{"compound": "freestanding HfO2 membrane with (111) faces and 8 cation layers, derived from the polar oIII polymorph (Pca2_1)", "system": "polar axis c, with 4 H2O taken up on each face and 1 × (H⁺ taken off on the positive face and H⁺ added on the negative face) per 45 Å² cell", "method": "one-shot HSE06 on r2SCAN+rVV10 orbitals and geometries", "remark": "this method missed its lab check; some molecules are loosely bound and turn easily; sensitive to the arrangement of H; the k-mesh can miss a band edge", "bulk-referenced ionization potential of the positively polarized surface [eV]": 7.08, "ionization energy from the bulk VBM at the negative polar surface [eV]": 5.89}